At the DD-r²SCAN level, Zr on the Sc site (Zr_{Sc}) in cubic Sc2O3 (energetically preferred configuration in each charge state) (remark: not checked against measurements) shows a lowest principal value of the elastic dipole (positive if it expands the crystal) (charge +1, Fermi level at the valence band top) of 1.8 eV, a middle principal value of the elastic dipole (positive if it expands the crystal) (charge +1, Fermi level at the valence band top) of 2.2 eV and a highest principal value of the elastic dipole (positive if it expands the crystal) (charge +1, Fermi level at the valence band top) of 2.4 eV.
According to a collision-limit estimate on r²SCAN-D4//PBE0-D3(BJ), the gas-phase reaction LaCl2(NiPr2) → LaCl2 + NiPr2 (remark: not checked against measurements) has a log10 of an upper bound on the high-pressure rate constant in s⁻¹ (200 °C) of -19.0, a log10 of an upper bound on the high-pressure rate constant in s⁻¹ (300 °C) of -12.3 and a log10 of an upper bound on the high-pressure rate constant in s⁻¹ (400 °C) of -7.5.
According to r²SCAN ΔSCF on r²SCAN+rVV10 geometries, a surface Ru atom (bonded to 9 Ru, and to N of the adsorbate; 1.1 Å below the adsorbate-free surface's top heavy atom) beside intact adsorbed NMe3 on Ru(0001), with a quarter layer of O in hcp hollows (2×2) (coverage 0.99 per nm²) (remark: its lab check passed, but had no case like this) has a core-level Ru 3d5/2 binding energy (from the Fermi level, calibrated to one measured line) of 279.62 eV, a core-level Ru 3d5/2 binding-energy shift (relative to the substrate's own line) of -0.38 eV, an initial-state part of the Ru 3d5/2 shift (relative to the substrate's own line) of -0.34 eV and a final-state (screening) part of the Ru 3d5/2 shift (relative to the substrate's own line) of -0.04 eV.
At the r²SCAN+rVV10 level, the reaction Hf(NMe2)4 → Hf(NMe2)3* + NMe2* (dissociative adsorption) on clean monoclinic ZrO2(-111) (1.33 nm² simulation cell) (remark: not checked against measurements) shows an adsorption energy before reaction (negative if bound) of -3.73 eV, a reaction energy (from the separated reactants to the product) of -3.23 eV and a reaction energy (from the separated reactants to the product, at the best site found) of -4.01 eV.
At the DFT (r2SCAN) level, the polar Pca2₁ phase of HfO2 with 3.12 cat.% Mg and compensating vacancies on 1.56% of O sites (Hf31MgO63 SQS (one configuration), (111) film strained biaxially by -3%, collective polarization reversal, anions crossing the cation planes, Pbcm-mediated) (remark: not checked against measurements) shows a switching barrier of 148.3 meV per formula unit, an energy of the reversed state relative to the start, with the dopants left in place of 1.2 meV per formula unit and a spontaneous polarization (half the charge switched along c) of 66.6 μC/cm².
According to DFT (r2SCAN), an H atom (neighbours Zn at 1.64 Å (which has 4 O), In at 1.93 Å (5 O); nearest O at 2.60 and 2.65 Å) at an O vacancy holding one H (charge +1; as H on metal; the missing O was bonded to 1 In and 3 Zn; nearest metals Zn at 1.8 Å, In at 2.1 Å, Zn at 2.4 Å, Zn at 2.4 Å and In at 3.6 Å) in amorphous In-Ga-Zn oxide (In:Ga:Zn = 5:1:6) (remark: such values missed their lab check, which had only other elements; a learned potential made the glass) has a quadrupole coupling C_Q of ²H of 0.053 MHz and a field-gradient asymmetry η of 0.53.
At the PBEsol ΔSCF on r²SCAN+rVV10 geometries level, a surface Ti atom (bonded to H and 5 N; 0.1 Å below the adsorbate-free surface's top heavy atom; one of 2 alike) beside intact adsorbed SiH4 on bare TiN (100) substrate (surface coverage 0.86 nm⁻²) (remark: its lab check passed, but had no case like this) shows a core-level Ti 2p3/2 binding-energy shift (relative to the substrate's own line) of 0.05 eV.
According to DFT (r2SCAN), interstitial H at the coincidence interface of Si-terminated CoSi2(111) with Ru(0001) (one solute atom per 0.86 nm², matched at 7:13 surface cells, rotated by 5.2°, Ru strained by 2% and 2%) (remark: this method missed its lab check; an idealized interface, with no sites tried inside the Ru; the conductor would break within itself first) has a Rice-Wang change in the work of separation per solute atom (negative if embrittling) (solute on the CoSi2 fracture surface) of -0.54 eV and a change in the work of separation per area (solute on the CoSi2 fracture surface) of -0.10 J/m².